Computed values

La₅O₂NS₄(201) slab [C2/m], outermost layer S, subsurface O by r²SCAN → S surface-atom displacement along the outward normal, referenced to the slab center -0.20 angstrom
V₆Ga₂C (vanadium gallium carbide) [I4/mmm] by r²SCAN → formation energy -0.34 eV atom⁻¹
tetragonal zircon BiVO4 [I41/amd], (101) surface, ending in Bi over 2 O by r²SCAN → Bi surface-atom displacement along the outward normal, referenced to the slab center -0.30 angstrom
La₄Cu₃MoO₁₂ (lanthanum copper molybdenum oxide) [P2₁/m], (100) slab, outermost layer 4 O, subsurface 2 Cu, from the bulk band edges by HSE → EA 3.58 eV
AlN (aluminum nitride), migration of the Ge interstitial, 4+ charge state by HSE (remark: In r2SCAN a form with the displaced host atom further from the guest, or the host further rearranged, lies up to 0.5 eV below the lowest compact form; this method missed its lab check) → E_mig (within the (0 0 1) plane) 2.50 eV
CaZrSi2O7 [C2], (001) surface, ending in half a plane of O over Si by r²SCAN → calculated surface band gap 2.16 eV
Ti₃SiN₄(111) slab [Pm3̄m], outermost layer N (out of 4 N), subsurface Ti₃Si by r²SCAN → work function φ 4.61 eV
chalcopyrite AlCuTe₂, Teᵢ by r2SCAN+rVV10 with HSE06 band edges → full width at half maximum of the emission band at 300 K for hole capture at charge -1 0.40 eV
FeMgCuLaO₆(010) slab [Pc], outermost layer 2 O, subsurface MgO by r²SCAN → E_surf 1.08 J/m^2
CdBaSbF(102) slab [P4/nmm], outermost layer CdF, subsurface Sb by r2SCAN+rVV10 → E_surf 0.55 J/m^2
Ag₃BO₃ [R3̄c], V_B, in equilibrium with the phases into which the crystal would decompose by r2SCAN with HSE06 band edges → formation energy (EF = Eg/2) 2.71 eV
TbN₃O₉ [P2₁/c] by HSE (remark: 4f levels left out) → calculated bandgap in the monolayer limit 5.37 eV
2H-CrSe₂ by r2SCAN+rVV10 → NN Cr–Se separation 2.47 angstrom
intermetallic Ca₂Pt₂Ga₃Sn(001) slab [Cm], outermost layer a half layer of Ga, subsurface Pt and, on the other side, outermost layer a half layer of Ga, subsurface Sn by r²SCAN → mean E_surf 1.04 J/m^2, mean direction-averaged surface stress (tensile positive) 1.1 N/m
huntite-type NdGa₃B₄O₁₂, Oᵢ by HSE (remark: further charges may be stable; 4f levels left out) → (0/-1) charge transition level above the VBM 2.44 eV, (0/-1) charge transition level below the CBM 4.20 eV, (-1/-2) charge transition level above the VBM 2.94 eV, (-1/-2) charge transition level below the CBM 3.71 eV
rutile GeO₂ [P4₂/mnm], Hᵢ-Ga_Ge pair by HSE → pair binding energy for (Ga_Ge-Hᵢ)⁰ from Ga_Ge⁻¹ + Hᵢ⁺¹ (energy cost of separating the pair) 0.60 eV
KFe(CO)3(CN)3 [R-3] by r2SCAN+rVV10 → formation energy -0.35 eV atom⁻¹
AsSeS [C2/m] by r2SCAN+rVV10 → geometric thickness of one layer (without vdW radii) 2.63 angstrom, bulk layer spacing d 5.31 angstrom, distance of closest approach between atoms of different layers 3.24 angstrom
In3AlP4 [P-43m], P on In's site by r2SCAN with HSE06 band edges → full width at half maximum of the emission band at 300 K for hole capture at charge +1 0.30 eV
allabogdanite (Fe₂P), neutral V_P, P-rich by r²SCAN → formation energy before relaxation 3.41 eV, change in total magnetization 5.6 μ_B
alpha-quartz SiO₂, P_Si-Ga_Si pair by r²SCAN → pair binding energy for (Ga_Si-P_Si)⁺¹ from Ga_Si⁰ + P_Si⁺¹ (energy cost of separating the pair) 0.58 eV, pair binding energy for (Ga_Si-P_Si)⁰ from Ga_Si⁻¹ + P_Si⁺¹ (energy cost of separating the pair) 1.41 eV
sinoite (Si₂N₂O), Hᵢ-P_Si pair by HSE (remark: some electrons of P_Si–H_i(-4) may be the host's own; P_Si–H_i(-4) may not be converged; the host may rearrange around P_Si–H_i(-4)) → (-2/-4) charge transition level above the VBM 6.27 eV, (-2/-4) charge transition level below the CBM 0.34 eV
C₂₀H₁₀F₂N₂O₂ [P1̄], S_F by r2SCAN+rVV10 with HSE06 band edges → unpaired electron count at charge 0 1, unpaired electron count at charge -1 0.00
In₄Se₃ (indium selenide) [Pnnm], neutral V_In, site 4g at 0.1 0.43 0, In-rich by r2SCAN+rVV10 → formation energy before relaxation 0.78 eV